DFT results

## gaseous GaMe(iPr), name: isopropyl(methyl)gallium
ωB97M-V//ωB97X-D3(BJ) results
gallium 4p content of the orbital containing the added electron in the relaxed negative ion: 38 %
gallium 4s content of the orbital containing the added electron in the relaxed negative ion: 27 %
carbon 2p content of the orbital containing the added electron in the relaxed negative ion: 18 %
hydrogen 1s content of the orbital containing the added electron in the relaxed negative ion: 6 %
excess-electron orbital weight outside the occupied free-atom shells (relaxed anion): 6 %
rms radius of the anion orbital holding the extra electron after geometry relaxation: 2.2 Å

## gaseous GaMe(vinyl), name: methyl(vinyl)gallium
ωB97M-V//ωB97X-D3(BJ) results
gallium 4p content of the orbital containing the added electron in the relaxed negative ion: 37 %
gallium 4s content of the orbital containing the added electron in the relaxed negative ion: 31 %
carbon 2p content of the orbital containing the added electron in the relaxed negative ion: 15 %
hydrogen 1s content of the orbital containing the added electron in the relaxed negative ion: 6 %
carbon 2s content of the orbital containing the added electron in the relaxed negative ion: 5 %
excess-electron orbital weight outside the occupied free-atom shells (relaxed anion): 7 %